Crystal  Space group  Case  Method  Remark  Result
(100)-oriented Mg3Ru surface  I4/mmm, no. 139  10.2 Å thin film  r2SCAN+SOC  doubtful: the cell's symmetry or starting geometry may have kept it from a lower structure  density of states within about 0.2 eV of the Fermi level 0.700 states/eV per atom
Co2NiSi5Ti  P3m1, no. 156  Nb atom occupying a Ti lattice site, on 1 of 4 sublattice sites  DFT (LDA)  doubtful: it includes the strain energy of another functional's geometry  substitution energy 0.56 eV